DFT results

* (001)-oriented B1 HfN surface, slab thickness = 9.1 Å: PBE (remark: doubtful) workfunction 2.48 eV; vs expt.: HfN (Fm-3m): work function = 3.7 eV